{"compound": "bare NiO(100)", "system": "etch step *Ni + *OH + HF(g) → *Ni-F + H2O(g) (HF turning OH into H2O; once the site has reacted with 1 HF), 1.38 nm² cell", "method": "r2SCAN+rVV10", "remark": "not checked against measurements; no Hubbard U", "E_ads before reaction (negative = bound) [eV]": -1.26, "energy change of reaction, separated reactants to products after desorption [eV]": 0.37}
{"compound": "hydroxylated wurtzite ZnO(0001) with 5.6×10¹⁴ cm⁻² bridging OH groups", "system": "reaction O-In(acac)2* + H2O → O-In(OH)(acac)* + Hacac (co-reactant's ligand exchange; following O-H* + In(acac)3 → O-In(acac)2* + Hacac; the grafted In is bonded to one O and one OH of the surface), 1.08 nm² surface cell", "method": "RPBE//r2SCAN+rVV10", "remark": "not checked against measurements; the polar slab has an unscreened field", "E_ads before reaction (negative = bound) [eV]": -0.48, "energy change on going from the separated reactants to the separated products [eV]": -0.25, "reaction energy ΔE, separated reactants → separated products, at the most favorable site found [eV]": -0.23, "reaction energy excluding product desorption (separated reactants to adsorbed products) [eV]": 0.12, "product desorption energy [eV]": -0.37}
{"compound": "Si(111), with one H on each top Si atom", "system": "etch step (*Si)GeH2(OH) + H(g) → *Si• + GeH3(OH)(g) (H• breaking the last Ge-Si back bond, from the Ge side), 1.15 nm² cell", "method": "HSE06-D3(BJ)//r2SCAN+rVV10 with a CCSD(T) cluster correction", "remark": "not checked against measurements", "adsorption energy E_ads before reaction (negative = exothermic) [eV]": -0.01, "ΣE(isolated products) − ΣE(isolated reactants) [eV]": -0.76, "final-state energy relative to the separated reactants (products still adsorbed) [eV]": -1.04, "desorption energy of the gas-phase product [eV]": 0.28}
{"compound": "pristine Cu(110) surface", "system": "reaction H2O → OH* + H* (dissociative adsorption), 1.08 nm² surface cell", "method": "rev-vdW-DF2//r2SCAN+rVV10", "remark": "not checked against measurements", "E_ads before reaction (negative = bound) [eV]": -0.47, "overall reaction energy, from the separated reactants to the product [eV]": -0.49, "reaction energy ΔE, separated reactants → product, at the most favorable site found [eV]": -0.54}
{"compound": "OH-terminated α-cristobalite SiO2(101) with 4.9 OH nm⁻² as single silanols", "system": "reaction O-Zr(MeCp)2(OMe)* + NH3 → O-Zr(MeCp)2(NH2)* + MeOH (co-reactant's ligand exchange; following O-H* + Zr(MeCp)2Me(OMe) → O-Zr(MeCp)2(OMe)* + CH4; the grafted Zr is bonded to one O of the surface), 1.63 nm² supercell", "method": "RPBE//r2SCAN+rVV10", "remark": "not checked against measurements", "adsorption energy E_ads of the reactant (negative = exothermic) [eV]": -0.19, "final-state energy with the by-product desorbed, referenced to the isolated reactants [eV]": 0.53, "energy change on going from infinitely separated reactants to surface-bound products, before any desorb [eV]": 0.19, "gaseous product desorption energy [eV]": 0.34}
{"compound": "(010) surface of fluorinated β-Ga2O3, 11.6 F atoms/nm²", "system": "ligand transfer F* + SiF3Cl → Cl* + SiF4, which hands Cl to a top Ga atom (originally bonded to 3 F and 2 O), 1.37 nm² surface cell", "method": "HSE06-D3(BJ)//r2SCAN+rVV10", "remark": "not checked against measurements; the surface is metastable, as it has a lower form", "E_ads before reaction (negative = bound) [eV]": -0.78, "E(adsorbed products) − E(separated reactants) [eV]": -0.49}
{"compound": "sixfold-coordinated site on ScF3(100)", "system": "ligand transfer F* + AlCl(CH3)2 → CH3* + AlFCl(CH3), which hands CH3 to a top Sc atom (originally bonded to 6 F), 1.62 nm² surface cell", "method": "r2SCAN+rVV10", "remark": "not checked against measurements", "E_ads before reaction (negative = bound) [eV]": -2.39, "energy change of reaction, separated reactants to products after desorption [eV]": 0.70, "E(adsorbed products) − E(separated reactants) [eV]": -2.19, "E_des of the gaseous product [eV]": 2.89}
{"compound": "otherwise H-covered Ge(001)-2×1", "system": "reaction SiF4(g) → SiF3* + F* (dissociative adsorption) at the two atoms of one dimer (bare Ge and bare Ge), 2.56 nm² cell", "method": "rev-vdW-DF2//r2SCAN+rVV10", "remark": "not checked against measurements", "E_ads before reaction (negative = bound) [eV]": -0.22, "overall reaction energy, from the separated reactants to the product [eV]": -0.38}
{"compound": "hydroxylated anatase TiO2(001) (4.7 terminal OH nm⁻²)", "system": "reaction O-H* + Ti(OEt)4 → O-Ti(OEt)3* + EtOH (first ligand exchange), 1.28 nm² surface cell", "method": "r2SCAN+rVV10", "remark": "not checked against measurements", "E_ads before reaction (negative = bound) [eV]": -2.27, "reaction energy ΔE, separated reactants → separated products, at the most favorable site found [eV]": -1.65}
{"compound": "otherwise uncovered (10-10) surface of InN", "system": "reaction NH3(g) + C2H5* → NH2* + C2H6(g) (exchange with a surface group; the molecule's H atom bonds to the surface group's C atom, and the rest of the molecule stays on the surface) at a surface In atom, next to an H-covered N atom, in-plane cell area 1.61 nm²", "method": "RPBE//r2SCAN+rVV10", "remark": "not checked against measurements", "E_ads before reaction (negative = bound) [eV]": -0.90, "energy change on going from the separated reactants to the separated products [eV]": -0.72, "reaction energy excluding product desorption (separated reactants to adsorbed products) [eV]": 0.04}
{"compound": "bare zinc-blende ZnS(110)", "system": "etch step NF3(g) → F (on 1 Zn) + NF2 (on 1 S) (NF3 breaking its N-F bond), 1.22 nm² surface cell", "method": "rev-vdW-DF2//r2SCAN+rVV10", "remark": "not checked against measurements", "E_ads before reaction (negative = bound) [eV]": -0.18, "reaction energy ΔE_r from the isolated reactants to the product [eV]": -0.32}
{"compound": "Si0.5Ge0.5(100)-(2×1):H (one H per dimer atom)", "system": "etch step (*Ge)(*Si)(*SiH)Ge(OH) + H2O(g) → (*Ge)(*Si)Ge(OH)2 + *SiH2 (H2O breaking the Ge-Si dimer bond), at the Ge initially bonded to O (1.81 Å), Si (2.40 Å), Si (2.48 Å) and Ge (2.45 Å), breaking its 2.48 Å bond, 1.22 nm² cell", "method": "rev-vdW-DF2//r2SCAN+rVV10", "remark": "not checked against measurements; one random arrangement of the alloy", "adsorption energy E_ads before reaction (negative = exothermic) [eV]": -0.46, "energy of the product state with respect to the non-interacting reactants [eV]": -0.31}
{"compound": "Ge(001) surface with a 2×1 surface unit cell and Cl termination", "system": "reaction PH3(g) + Cl* → PH2* + HCl(g) (exchange with a surface group; the two bonds swap partners) at a surface Sn atom next to Ge, 2.56 nm² surface cell", "method": "ωB97M-V//r2SCAN+rVV10", "remark": "not checked against measurements", "E_ads before reaction (negative = bound) [eV]": -0.22, "energy change on going from the separated reactants to the separated products [eV]": 0.13, "reaction energy excluding product desorption (separated reactants to adsorbed products) [eV]": 0.01, "product desorption energy [eV]": 0.13}
{"compound": "+1.5% biaxially strained clean GaAs(110)", "system": "reaction Ga(CH3)3(g) → Ga(CH3)2* + CH3* (dissociative adsorption; Ga(CH3)2 goes to the As atom and CH3 to the Ga atom) at two bonded surface atoms (bare Ga and bare As), 1.39 nm² surface cell", "method": "HSE06-D3(BJ)//r2SCAN+rVV10", "remark": "not checked against measurements", "E_ads before reaction (negative = bound) [eV]": -1.14, "overall reaction energy, from the separated reactants to the product [eV]": -1.66}
{"compound": "β-ZrF4(-111)", "system": "ligand transfer F* + SiCl3(CH3) → Cl* + SiFCl2(CH3), which hands Cl to a top Zr atom (originally bonded to 6 F), 1.80 nm² cell", "method": "ωB97M-V//r2SCAN+rVV10", "remark": "not checked against measurements", "E_ads before reaction (negative = bound) [eV]": -0.64, "energy change of reaction, separated reactants to products after desorption [eV]": -0.21, "E(adsorbed products) − E(separated reactants) [eV]": -0.87, "E_des of the gaseous product [eV]": 0.66}
{"compound": "amorphous Al2O3 surface with 7.2 OH nm⁻²", "system": "etch step HCl(g) → Cl (held as an anion, near the surface but with no covalent bond to it) + H (on 1 OH), with the surface's O-H formed, and O-H parted (HCl splitting its H-Cl bond, starting over Al and O), 1.11 nm² surface cell", "method": "r2SCAN+rVV10", "remark": "not checked against measurements; one patch of a glass that a learned potential made; the surface is metastable, as it has a lower form", "E_ads before reaction (negative = bound) [eV]": -0.53, "reaction energy ΔE_r from the isolated reactants to the product [eV]": -1.33}
{"compound": "H-covered 4H-SiC(11-20)", "system": "reaction AlCH3(g) + H* → AlH(CH3)* (insertion in a surface bond) at a surface Si atom, 1.07 nm² cell", "method": "HSE06-D3(BJ)//r2SCAN+rVV10", "remark": "not checked against measurements", "adsorption energy E_ads of the reactant (negative = exothermic) [eV]": -0.64, "ΔE from reactants at infinite separation to product [eV]": -1.33}
{"compound": "β-Si3N4(10-10) with 4.5 NH2 and 4.5 NH per nm²", "system": "etch step (*N)3Si(NH2) + HCl(g) → (*N)3SiCl + NH3(g) (HCl replacing NH2), 1.32 nm² cell", "method": "HSE06-D3(BJ)//r2SCAN+rVV10", "remark": "not checked against measurements; a proton is already shared or passed in the adsorbed state", "adsorption energy E_ads before reaction (negative = exothermic) [eV]": -1.57}
{"compound": "amorphous Si2N2O with 1.7 × 10¹⁴ NH2/cm², 3.4 × 10¹⁴ OH/cm² and 3.4 × 10¹⁴ NH/cm²", "system": "etch step (*NH)(*O)SiF2 + H2O(g) → (*NH)SiF2(OH) + *OH (H2O breaking the Si-O back bond; once the site has reacted with 1 HF), Si site (starting bonds F 1.58, F 1.60, O 1.62, N 1.68 Å) whose 1.62 Å bond is broken, cell area 1.18 nm²", "method": "HSE06-D3(BJ)//r2SCAN+rVV10", "remark": "not checked against measurements; one patch of a glass that a learned potential made; one site of one small amorphous model; the surface is metastable, as it has a lower form", "adsorption energy E_ads before reaction (negative = exothermic) [eV]": -0.66}
{"compound": "clean AlAs(110)", "system": "reaction GaCl3(g) → GaCl2* + Cl* (dissociative adsorption; GaCl2 goes to the As atom and Cl to the Al atom) at two bonded surface atoms (bare Al and bare As), 1.36 nm² cell", "method": "HSE06-D3(BJ)//r2SCAN+rVV10", "remark": "not checked against measurements", "adsorption energy E_ads of the reactant (negative = exothermic) [eV]": -2.94}
{"compound": "bare bixbyite Y2O3(111)", "system": "ligand transfer O* + PCl3 → O-PCl2* + Cl*, which hands Cl to a top Y atom (originally bonded to 5 O), 1.94 nm² cell", "method": "rev-vdW-DF2//r2SCAN+rVV10", "remark": "not checked against measurements", "E_ads before reaction (negative = bound) [eV]": -0.81}
{"compound": "surface-fluorinated monoclinic HfO2(-111) (F coverage: 18.3 atoms/nm²)", "system": "etch step HCl(g) → Cl (on 1 Hf) + H (on 1 O), with the surface's Hf-F and Hf-F formed, and O-Hf and Hf-F parted (HCl splitting its H-Cl bond, starting over Hf and O), 1.31 nm² surface cell", "method": "RPBE//r2SCAN+rVV10", "remark": "not checked against measurements; the surface is metastable, as it has a lower form", "E_ads before reaction (negative = bound) [eV]": 0.25, "reaction energy ΔE_r from the isolated reactants to the product [eV]": 1.49}
{"compound": "pristine rutile SnO2(110)", "system": "ligand transfer O* + Hacnac → O-H* + acnac* (acnac = 4-iminopent-2-en-2-olate), which hands acnac to a top Sn atom (originally bonded to 5 O), 1.29 nm² surface cell", "method": "HSE06-D3(BJ)//r2SCAN+rVV10", "remark": "not checked against measurements; sensitive to the slab's thickness", "E_ads before reaction (negative = bound) [eV]": -2.68, "reaction energy ΔE_r from the isolated reactants to the product [eV]": -3.01}
{"compound": "bare WO3(001) slab of the monoclinic polymorph", "system": "reaction HfCl4 → HfCl3* + Cl* (dissociative adsorption), 1.08 nm² surface cell", "method": "HSE06-D3(BJ)//r2SCAN+rVV10", "remark": "not checked against measurements", "E_ads before reaction (negative = bound) [eV]": -1.50, "overall reaction energy, from the separated reactants to the product [eV]": -0.87}